DFT results

Within MACE-MPA-0 (machine-learned potential), Mg2ZnHgSe4 [Cm] is found to have an average volume per atom of 27.2 Å3/atom.
rhombohedral CuNa4I5 [R-3m] was studied in PBEsol, where its average volume per atom equals 30.1 Å3/atom.
trigonal MoLiRbO4 [P31c] (constrained to the RbLiCrO4 lattice) was studied in HSE06, where its calculated direct band gap equals 6.311 eV.
Within SevenNet-l3i5 (machine-learned potential), Cd3Zn3Se5Te [P3m1] is found to have an average volume per atom of 27.8 Å3/atom.
Within LDA, monoclinic C3H3BrN2S3 [P21/m] ((001) in-plane biaxial strain of -1.5%, no out-of-plane cell relaxation) is found to have a calculated direct band gap of 1.520 eV.
Within LDA, monoclinic Al2Bi2Te3S3 [Pm] (remark: doubtful: it includes the strain energy of another functional's geometry) is found to have a ΔH_f of -0.44 eV per atom.
lacunar spinel GaTi4S8 was studied in HSE06, where its ΔH_f equals -1.39 eV per atom.
Within PBEsol, tetragonal CdAgY2 [P4/mmm] (+3.6% isotropic strain within the (001) plane) is found to have a density of states N(E) averaged over approximately E_F ± 0.2 eV of 0.948 states/eV per atom, an avg. Fermi velocity v_F of 3.112 10⁵ m/s and a mean biaxial stress (tension positive) of 2.638 GPa.